Computed values

formula; space group; case; theory; remark; formation energy [eV]
CoGa2Al6; P31m, no. 157; neutral Al-on-Ga antisite defect (AlGa), 54-atom cell, μi = μi(pure element); PBEsol; -; 0.31
SrPd2Zn; C2/m, no. 12; neutral Zn-on-Pd antisite defect (ZnPd), 36-atom cell, μi = μi(pure element); vdW-DF2; doubtful: it includes the strain energy of another functional's geometry; 0.88
Al6NAsSb4; C2, no. 5; neutral Sb monovacancy (VSb) (site 4 of 4), 36-atom cell, μi = μi(pure element); PBEsol; -; 1.97
SrPdTe; P-6m2; neutral Pd-on-Te antisite (site 1 of 2), 36-atom cell, from the pure elements; optB88-vdW; doubtful: it includes the strain energy of another functional's geometry; 2.00
GaAl5As6; P2, no. 3; neutral Al monovacancy (VAl) (site 3 of 3), 24-atom cell, μi = μi(pure element); r²SCAN; -; 4.35
La6SnO12; R-3; neutral O interstitial, 38-atom cell, from the pure elements; SevenNet-0 (machine-learned potential); -; 0.49
Cd6S2SeTe3; P3m1, no. 156; neutral S monovacancy (VS) (site 2 of 2), 36-atom cell, μi = μi(pure element); PET-MAD-S 1.6 (machine-learned potential); -; 3.06
CrPd14Te; P4/mmm, no. 123; neutral Te-on-Pd antisite defect (TePd) (site 1 of 5), 32-atom cell, μi = μi(pure element); HSE06; doubtful: it includes the strain energy of another functional's geometry; -1.50
Sc2IrPtIn4; Amm2, no. 38; neutral Ir-on-In antisite defect (IrIn) (12-fold site), 24-atom cell, μi = μi(pure element); r²SCAN; -; 0.50
In2PSb; P1, no. 1; neutral In monovacancy (VIn) (site 2 of 4), 32-atom cell, μi = μi(pure element); PET-MAD-S 1.6 (machine-learned potential); -; 2.70
Sc5CuS8; F-43m, no. 216; neutral S monovacancy (VS) (next to 4 Sc), 28-atom cell, μi = μi(pure element); r²SCAN; -; 4.78
TiTaNbCo9; P4mm, no. 99; neutral Ta monovacancy (VTa), 48-atom cell, μi = μi(pure element); PET-OMat-S (machine-learned potential); -; 4.01
Ca3SiO5; P6_3mc, no. 186; neutral Si monovacancy (VSi), 36-atom cell, μi = μi(pure element); MACE-MPA-0 (machine-learned potential); -; 13.61
Ta3Ti2C5; R-3m, no. 166; neutral C monovacancy (VC) (next to 3 Ta and 3 Ti), 40-atom cell, μi = μi(pure element); PET-MAD-S 1.6 (machine-learned potential); -; 1.10
In2Al5P2As5; Cm, no. 8; neutral P-on-In antisite defect (PIn) (next to 4 As), 42-atom cell, μi = μi(pure element); SCAN+rVV10; doubtful: it includes the strain energy of another functional's geometry; 2.24
Cd2Zn5S6Se; R3m; neutral S vacancy (site 5 of 6), 42-atom cell, from the pure elements; PET-OMat-S+D3(BJ) (machine-learned potential); -; 3.21
NbTi3O8; Pmm2, no. 25; neutral Ti monovacancy (VTi) (site 3 of 3), 24-atom cell, μi = μi(pure element); PBEsol; -; 10.25
Ni2AuGa; P4/mmm; neutral Au vacancy, 32-atom cell, from the pure elements; optB88-vdW; doubtful: it includes the strain energy of another functional's geometry; 1.07
NbCr; Pm-3m, no. 221; neutral Cr monovacancy (VCr), 32-atom supercell, Cr-rich conditions; r²SCAN; -; 1.68
RuOsSe4; P2/m, no. 10; neutral Os monovacancy (VOs), 24-atom cell, μi = μi(pure element); PET-OMat-S (machine-learned potential); -; 0.95
Sc4InBiN2; P-6m2, no. 187; neutral In monovacancy (VIn), 32-atom cell, μi = μi(pure element); HSE06; doubtful: it includes the strain energy of another functional's geometry; 2.39
Hf2Zr5C7; R-3m; neutral Zr vacancy (site 3 of 3), 42-atom cell, from the pure elements; OFR2; doubtful: it includes the strain energy of another functional's geometry; 9.40
TaFe2Ni9; P4/mmm; neutral Fe vacancy, 48-atom cell, from the pure elements; r²SCAN; -; 1.67
Sc4AuGa3; Pmm2, no. 25; neutral Sc self-interstitial (Sc_i), 32-atom cell, μi = μi(pure element); r²SCAN+SOC; doubtful: it includes the strain energy of another functional's geometry; 3.12